Simulation summary

Pca2_1 ZrO2 (111) slab in vacuum (5 cation layers), polar axis: c, adsorbed H2O: 1 per face, cell area: 46 Å²
functional: r2SCAN+rVV10
remark: the same calculation in HSE06 missed its lab check; it may have no barrier to the lower form; sensitive to the arrangement of H; only metastable; the k-mesh can miss a band edge
ionization energy (IE) from the bulk VBM at the face with positive polarization charge: 6.46 eV
ionisation energy I from bulk Ev at the surface with negative bound charge: 8.01 eV

free-standing (100) slab of antipolar orthorhombic (Pbca) HfO2 with 6 cation layers, 10.0 × 5.2 × 5.0 Å cell setting, +1.5% equibiaxial strain, adsorbate-free
functional: HSE06 on r2SCAN+rVV10 geometries
remark: this method missed its lab check; it may have no barrier to the lower form; only metastable; the k-mesh can miss a band edge
average bulk-referenced IP of the two surfaces: 8.83 eV

free-standing (011) slab of monoclinic (P21/c) Hf0.5Zr0.5O2 with 8 cation layers, alternating Hf and Zr planes, bare surfaces
functional: one-shot HSE06 on r2SCAN+rVV10 orbitals and geometries
remark: this method missed its lab check; the k-mesh can miss a band edge
average bulk-referenced IP of the two surfaces: 7.04 eV

freestanding TiO2 thin film with (001) surfaces and 7 cation layers derived from the orthorhombic α-PbO2-type structure (Pbcn), pristine surface, indexed using lattice parameters 4.5, 5.5 and 4.9 Å
functional: one-shot HSE06 on r2SCAN+rVV10 orbitals and geometries
remark: this method missed its lab check; the k-mesh can miss a band edge
average bulk-referenced IP of the two surfaces: 8.09 eV